Computed values

N_i near the SiO$_2$/Si$_3$N$_4$ interface, host a-SiO$_2$, depth from interface 1: 1.2 Å, bonded neighbors: 1 N at q = +3, 3 Si at q = -3 | HSE (remark: one site in one model; a metastable level; includes a wider rearrangement of the stack; the defect moves or rebonds away from this site; its depth differs with its charge; this method missed its lab check) | (-1/-2) charge transition level above the VBM of amorphous Si$_3$N$_4$: 3.68 eV | CTL (-1/-2) depth below the a-Si$_3$N$_4$ CBM: 0.76 eV | (-1/-2) charge transition level above the VBM of amorphous SiO$_2$: 6.10 eV | CTL (-1/-2) depth below the a-SiO$_2$ CBM: 1.37 eV